formula & symmetry & case & theory & remark & net magnetic moment [μB per atom] \\
\hline
Ba2IrZnO6 & Fm-3m & -2% biaxial strain in the (001) plane & DFT (LDA) & not the ground state & 0.17 \\
tetragonal TbSF & P4/nmm & - & DFT-r2SCAN & - & 2.00 \\
monoclinic CuC$_{4}$N$_{2}$H$_{4}$Cl$_{2}$ & C2/m & under an applied pressure of 1.5 GPa & r2SCANh & - & 0.08 \\
cubic MgYCo$_{4}$ & F$\bar{4}$3m & - & mBEEF & - & 0.82 \\